compound	space group	system	theory	remark	result
zinc blende GaSb	F-43m, #216	interstitial H atom, charge +1, atom: Ga with 1 H at 1.81 Å and 3 Sb at 2.62 Å, 1.8 Å from the defect	PBEsol ΔSCF on r²SCAN geometries	such values missed their lab check, which had only other elements; one k-point can split like atoms by about 0.3 eV; less sure, as charge may have moved towards the hole	EB(Ga 2p) − EB(Ga 2p, perfect crystal) 0.51 eV
indium zinc oxide (amorphous, 2 In per 1 Zn)	-	O atom (neighbours Zn at 2.05 Å (which has 5 O), In at 2.07 Å (5 O), In at 2.20 Å (5 O), In at 2.38 Å (6 O); 3.78 Å from the defect) at an O vacancy (charge 0; the missing O was bonded to 3 In and 1 Zn; nearest metals Zn at 1.8 Å, In at 1.8 Å, In at 2.5 Å, In at 2.7 Å and Zn at 3.8 Å)	HSE06 on r²SCAN geometries	such values missed their lab check; a learned potential made the glass	¹⁷O NMR quadrupolar coupling parameter C_Q 4.60 MHz; EFG tensor asymmetry 0.52
GeH2(GeH3)-H germanium model cluster with its Ge-H bond oxidized by H2O2 + HF in aqueous solution	-	3 further explicit waters, etchant at 1 mol/L, its parts already together, one-step oxidation	B3LYP-D4/C-PCM	this method missed its lab check; B3LYP-D4 and ωB97M-V disagree, so the saddle may be misplaced; ωB97M-V's barriers for Ge and SiGe are far above those from measured etch rates	free energy difference at 25 °C between the two points that fix the ωB97M-V barrier (upper minus lower) 111.2 kJ/mol
H-decorated O vacancy near the interface of amorphous HfO2 on amorphous Al2O3	-	0.9 Å into the amorphous HfO2 from interface 1	HSE06	one site in one model; a metastable level; the glass itself may hold the carrier; includes a wider rearrangement of the stack; this method missed its lab check	ε(+1/0) − E_VBM, a-HfO2 4.87 eV
epitaxial Al0.25Ga0.75N constrained to the in-plane lattice of its GaN(0001) substrate	-	Ga atom (bonded to 3 N at 1.95 to 2.00 Å; 1.9 Å from the defect's centre; 6.3 Å into the GaN from the interface at the Ga face (0001) of GaN) at an N vacancy (charge 0; spin moment 1 μB; 6.2 Å into the GaN from the interface at the N face (000-1) of GaN) in a stack	HSE06 ΔSCF	atoms' shifts narrowly missed their lab check; one small model of the interface; the alloy is an ordered stand-in; the mean of any spin-split line; includes a move of the unpaired electrons, which photoemission may not show	Ga 2p CLS vs. the same atom with the defect absent -0.24 eV
HfSiO4	I41/amd	P on Si's site next to a vacancy of O, charge 0, spin 1/2, about Cs symmetry, nucleus: P with 3 O at 1.61 to 1.64 Å, part of the defect, 3.06 Å from the atom with the most spin	HSE06	this charge is never the stable one; the isotropic part lacks core polarization	isotropic component of the phosphorus-31 hyperfine tensor 1141 MHz; b(³¹P) (A∥ = a + 2b) 34.7 MHz
monoclinic HfO2(010) sandwiched between TiN(001) electrodes	-	O atom (bonded to 1 Mg at 2.05 Å and 3 Hf at 2.11 to 2.19 Å; bonded to the added Mg; 4.3 Å into the monoclinic HfO2(010) from the electrode's outer plane) at Mg on Hf's site (3.2 Å into the monoclinic HfO2(010) from the electrode's outer plane) in a stack	r²SCAN	one small model of the interface; the stack has a lower, rebuilt form	ground-state atoms-in-molecules (AIM) charge on O -1.41 e; core-hole-induced increase in on-site electron occupation for bands within about 1 eV of EF 0.00
gaseous CrI3	-	name: chromium triiodide	binary-encounter-Bethe (BEB) theory on G0W0 levels//ωB97X-D3(BJ)	not checked against measurements	total ionization cross section at an incident electron energy of 10 eV 0.175 Å²; total ionization cross section at an incident electron energy of 12 eV 2.17 Å²; total ionization cross section at an incident electron energy of 15 eV 6.10 Å²; total ionization cross section at an incident electron energy of 20 eV 10.9 Å²; total ionization cross section at an incident electron energy of 30 eV 16.5 Å²; total ionization cross section at an incident electron energy of 50 eV 19.6 Å²
adsorbate-free Si(100) with tilted dimers in a p(2×2) arrangement	-	band of the umbrella of CH3 bonded to N (mixed with the antisymmetric deformation of CH3 bonded to N; 6 modes per cell) at the reacting site after the step HfCp(NMe2)3 → Hf(C5H5)(NMe2)2* + NMe2*, 1.2 nm² cell	PBEsol	not checked against measurements; the product may have lower forms; rough, from few k-points	IR band intensity per simulation cell (sum over both field directions parallel to the surface) 170 km/mol
amorphous phase of In-Ga-Zn-O with 2:3:1 cation stoichiometry	-	O atom (neighbours Ga at 1.82 Å (which has 4 O), Ga at 1.85 Å (5 O), Zn at 1.94 Å (4 O)), defect-free, quenched sample 3, 1 eV broadening, energy scale calibrated to ZnO's measured peak	r²SCAN with half a core hole	such values missed their lab check; a learned potential made the glass	O K-edge onset energy (σ = 0.25 Mb) 533.17 eV; O K-edge absorption centroid position in the 528–548 eV window 539.16 eV; oxygen K-edge absorption peak energy (1st of 4 peaks) 535.7 eV; O K-edge photoabsorption peak location (no. 2 of 4) 537.9 eV; O K-edge absorption peak energy (3rd of 4 peaks) 544.2 eV; energy position of peak 4 of 4 in the O K-edge X-ray absorption near-edge structure 546.4 eV
amorphous phase of In-Ga-Zn-O with 3:2:1 cation stoichiometry	-	O atom (bonded to 2 In and 1 Ga; to 3 In and 1 Ga without the defect; 3.05 Å from the defect) at an O vacancy (charge +2; the missing O was bonded to 3 In; nearest metals In at 2.0 Å, In at 2.3 Å, In at 2.4 Å, Ga at 3.1 Å and Ga at 3.4 Å)	HSE06 on r²SCAN geometries	such values missed their lab check; a learned potential made the glass; the sign means little, as η is near 1	¹⁷O NMR quadrupolar coupling parameter C_Q 3.14 MHz
the aqueous cleavage of the Si-Br bond of Si(SiH3)3-Br (a cluster model of silicon after a halogen's etch) by acid hydrolysis with H3O⁺	-	1 further explicit water, etchant at 1 mol/L, associative path	PBE0-D3(BJ)/SMD//B3LYP-D4	this method missed its lab check; rough, as its top isn't a saddle; with so few waters the barrier may be far off	overall free-energy barrier ΔG‡ (25 °C, largest climb from the reactants or any earlier minimum) 123.1 kJ/mol; per-bond log10 TST rate (rate in s⁻¹) for 1 M etchant at T = 25 °C -8.8